{"formula": "α-quartz SiO2(0001) with a geminal silanol density of 9.7 nm⁻²", "case": "etch step (*O)Si(OH)3 + H3PO4(g) → *OH + Si(OH)3(OPO(OH)2)(g) (H3PO4 breaking the last Si-O back bond; once the site has reacted with 1 H2O), in-plane cell area of 1.44 nm²", "xc": "HSE06-D3(BJ)//r2SCAN+rVV10", "remark": "r2SCAN+rVV10 missed its lab check on barriers; a barrierless path may exist; a higher saddle may lie on the way", "activation barrier (from the adsorbed state) [eV]": 1.58, "transition-state energy (relative to the separated reactants) [eV]": 0.39, "reverse barrier (from the adsorbed products) [eV]": 1.28, "overall barrier (largest rise from any state to a later one, desorption included) [eV]": 1.76}
{"formula": "hydroxylated α-Al2O3(0001), with 15.3 bridging OH per nm²", "case": "reaction O-H* + HfBr4 → O-HfBr3* + HBr (first ligand exchange), 1.37 nm² cell", "xc": "r2SCAN+rVV10", "remark": "this method missed its lab check on barriers; a lower path may exist", "activation barrier (from the adsorbed state) [eV]": 1.54, "transition-state energy (relative to the separated reactants) [eV]": -1.19, "reverse barrier (from the adsorbed products) [eV]": 0.91}